DFT results

compound  case  method  result
gas-phase reaction between BBr3 and CH3 yielding BBr2 and CH3Br by abstraction  -  ωB97X-D3(BJ)  distance between the B and Br atoms of the reacting bond in the first reactant 1.89 angstrom; B-Br Mayer BO (reacting bond, reactant 1) 1.38; q(B) (Hirshfeld, reactant 1) 0.09 e
transition state for the gas-phase abstraction reaction BBr3 + SiCl3 → BBr2 + SiBrCl3  along the doublet reaction coordinate  ωB97X-D3(BJ)  r(B–Br) for the bond being broken 2.51 angstrom; Mayer bond index of the breaking B···Br bond 0.35; bond-forming Si···Br distance 2.25 angstrom; forming-bond Si-Br Mayer BO 1.03
gaseous BBrI⁺  singlet, cation of: bromoiodoboron  ωB97X-D3(BJ)  R_B–Br 1.764 angstrom; R_B–I 1.959 angstrom; angle subtended at B by Br and I 180 deg
BBr3···SiH3 pre-reaction complex for gas-phase abstraction leading to BBr2 + SiH3Br  calculated as a doublet  ωB97X-D3(BJ)  distance between the B and Br atoms whose bond is broken in the reaction 1.94 angstrom; Mayer bond order (MBO) of the B–Br bond cleaved during the reaction 1.23; d(Si–Br) for the bond formed by the reaction 3.14 angstrom; bond order (Mayer) of the Si–Br bond formed on going from reactants to products 0.10
BBr3 + CH3OH → BBr2OCH3 + HBr protolysis transition state in the gas phase  on the singlet potential energy surface  ωB97X-D3(BJ)  r(B–Br) for the bond being broken 2.55 angstrom; Mayer bond index of the breaking B···Br bond 0.50; r(H–O) for the bond being broken 1.19 angstrom; Mayer bond index of the breaking H···O bond 0.44; bond-forming B···O distance 1.46 angstrom; forming-bond B-O Mayer BO 0.99